Computed values

According to RPBE//r2SCAN+rVV10, the etch step O3(g) → O (on 3 Ru) + O2 (on 3 Ru) (O3 breaking its O-O bond) on adsorbate-free Ru(0001) (1.01 nm² cell) (remark: not checked against measurements) has an energy of reaction, separated reactants to product of -5.39 eV.
At the optB88-vdW//rev-vdW-DF2 level, loss of the cyclic CCHCHCHCH ligand from adsorbed Mo(cyclo-CCHCHCHCH) to the Mo(111) surface, leaving Mo* (remark: this method puts whole depositions too far uphill) shows a ΔrE for separately adsorbed species of 0.18 eV.
At the HSE06-D3(BJ)//r2SCAN+rVV10 level, the reaction triazole → C2H2N3* + H* (by N-H scission, opening one of the surface's Si-O bonds; triazole = 1,2,4-triazole) on methylated amorphous SiO2 (a model of SiOCH), with 2.8 Si-CH3 and 1.4 OH per nm² (1.45 nm² cell) (remark: not checked against measurements; one patch of a glass that a learned potential made; the slab may have a lower form) shows a reaction energy before product desorption, relative to the separated reactants of 0.43 eV.
According to r2SCAN+rVV10//rev-vdW-DF2, the dissociation of adsorbed Zn(C2H5) into adsorbed Zn and C2H5 on the Co(0001) surface (remark: this method puts whole depositions too far uphill) has a ΔrE for separately adsorbed species of -0.12 eV.
At the r2SCAN+rVV10 level, the reaction O-H* + Hf(NEtMe)4 → O-Hf(NEtMe)3* + HNEtMe (Hf(NEtMe)4 = tetrakis(ethylmethylamido)hafnium) at a full inhibitor layer of (dimethylamino)trimethylsilane (bound by SiMe3(NMe2) + H* → SiC3H9* + C2H7N; 2.5 per nm²) on amorphous HfO2 with 6.7 OH per nm² (1.19 nm² cell) (remark: not checked against measurements; a surface atom is drawn up, over an unknown barrier; one patch of a glass that a learned potential made; other bonds change too) shows an overall reaction energy, separated reactants to separated products of 0.68 eV.
According to r2SCAN+rVV10//rev-vdW-DF2, the reaction SiF2N(CH3)2* → N(CH3)2* + SiF2* on Si-terminated IrSi(011) (axes b < a < c) (remark: not checked against measurements) has a ΔrE for separately adsorbed species of 0.43 eV.
At the optB88-vdW//r2SCAN+rVV10 level, the reaction MoF6 → MoF5* + F* (opening one of the surface's Si-N bonds) on β-phase Si3N4(0001) covered by 6.0 OH and 6.0 NH per nm² (1.50 nm² cell) (remark: not checked against measurements; other bonds change too; the slab has a lower form) shows a reaction energy before product desorption, relative to the separated reactants of 0.93 eV.
According to optB88-vdW//rev-vdW-DF2, the reaction Rh(hfac)(CO)* → Rh(hfac)* + CO* on Rh(211) (hfac: hexafluoroacetylacetonate) (remark: this method puts whole depositions too far uphill) has a ΔrE for separately adsorbed species of -0.12 eV.
According to r2SCAN+rVV10//rev-vdW-DF2, the reaction AlH(Cp)* → Al(Cp)* + H* on Al/Sc-terminated Al3Sc(111) (remark: this method puts whole depositions too far uphill) has a ΔrE for separately adsorbed species of -0.22 eV.
At the r2SCAN+rVV10//rev-vdW-DF2 level, the reaction Si2H6* → 2 SiH3* on Si-terminated C49-TiSi2(021) (axes a < c < b) (remark: not checked against measurements) shows a ΔrE for separately adsorbed species of -1.87 eV.
According to RPBE//rev-vdW-DF2, the elementary step MoOBr2* + * → MoOBr* + Br* on tetragonal MoSi2(112) with Si termination (remark: this method puts whole depositions too far uphill) has a ΔrE for separately adsorbed species of -0.92 eV.
According to r2SCAN+rVV10//rev-vdW-DF2, the reaction C2H5* + O* → CH3CH* + OH* on Cu(111) (remark: not checked against measurements) has a ΔrE for separately adsorbed species of 0.03 eV.